Simulation summary

At the PBEsol ΔSCF on r²SCAN+rVV10 geometries level, a surface Al atom (bonded to 3 O, and to Cl of the adsorbate; 0.3 Å above the adsorbate-free surface's top heavy atom) beside intact adsorbed SiHCl3 on bare (0001) surface of α-Al<sub>2</sub>O<sub>3</sub> (coverage 0.73 × 10¹⁴ cm⁻²) (remark: its lab check passed, but had no case like this; its calibration, in a metal, may not carry over; at best metastable, as a reacted form is lower; a bond of the surface opens) shows an Al 2p3/2 core-level binding energy (CLBE, from the surface's pre-adsorption vacuum level, aligned to one measured peak) of 78.40 eV.